Computed values

We ran B2GP-PLYP-D3(BJ)//ωB97X-D3(BJ) on the gas-phase dissociative ionization e⁻ + SnMe3(vinyl) → SnMe3⁺ + C2H3 + 2 e⁻ (remark: not checked against measurements) and found that its thermochemical threshold energy at 0 K is 9.61 eV.

When an O atom (in CH3Cl3MoO; bonded to C and Mo) of the adsorbed product of the step O-MoCl4* + MeOH → O-MoCl3(OMe)* + HCl (earlier: MoCl5 binds at O-H and loses Cl as HCl) on (101) face of alpha-cristobalite SiO₂ carrying 4.9 hydroxyls per square nanometre as single silanols (coverage 0.61 per nm²) is calculated with r²SCAN+rVV10 (remark: the product may have lower forms), the bond length O-C is 1.40 Å, the bond length O-Mo is 1.81 Å and the height above the adsorbate-free surface's top heavy atom is 2.4 Å.

When a Ga atom (bonded to 4 O; 3.28 Å from the defect) at interstitial H (charge +1; as a hydroxyl; nearest metals Zn at 2.5 Å, In at 2.8 Å, In at 2.8 Å, Ga at 3.0 Å and In at 3.1 Å) in melt-quenched amorphous InGaZnO₄ (quench rate 270 K/ps) is calculated with HSE06 on r²SCAN geometries (remark: such values missed their lab check; a learned potential made the glass), the quadrupole coupling C_Q of ⁷¹Ga is 19.6 MHz.

When the gas-phase dissociative electron attachment e⁻ + ZrEt4 → ZrEt3 + C2H5⁻ is calculated with r²SCAN-D4//ωB97X-D3(BJ) (remark: not checked against measurements), the thermochemical threshold energy at 0 K is 3.14 eV.

We ran PBE0-D3(BJ) on the gas-phase reaction WO2Br2 + SiH4 → WO2HBr + SiH3Br (remark: not checked against measurements) and found that its reaction enthalpy at 298 K is 49.8 kJ/mol and its reaction entropy at 298 K and 1 bar is 26 J/(mol K).

When the gas-phase dissociative electron attachment e⁻ + PtCl4 → PtCl3 + Cl⁻ is calculated with CCSD(T)//ωB97X-D3(BJ) (remark: not checked against measurements), the thermochemical threshold energy at 0 K is -1.82 eV.

We ran harmonic transition-state theory on r²SCAN+rVV10//rev-vdW-DF2 on the elementary step SiH₄* + * → SiH₃* + H* on NiSi₂(111) with Si termination (remark: the same calculation in rev-vdW-DF2 missed its lab check on barriers) and found that its log10 of the forward rate constant in s⁻¹ (200 °C) is 4.3, its log10 of the forward rate constant in s⁻¹ (300 °C) is 5.6, its log10 of the forward rate constant in s⁻¹ (400 °C) is 6.5, its log10 of the backward rate constant in s⁻¹ (300 °C, per site at unit coverages) is -1.8 and its log10 of the reaction probability per collision from the gas (300 °C) is -6.6.

When the reaction O-H* + SiMe3(NMe2) → O-SiMe3* + HNMe2 (SiMe3(NMe2) = (dimethylamino)trimethylsilane) on 4H-SiC(0001), with one OH on each top Si atom (0.98 nm² cell, gas at 10 Pa) is calculated with transition-state theory on optB88-vdW//r²SCAN+rVV10 (remark: not checked against measurements; on the hexagonally stacked one of this polytype's two terraces), the log10 of the rate constant of desorption of the gaseous product in s⁻¹ (250 °C) is 12.5.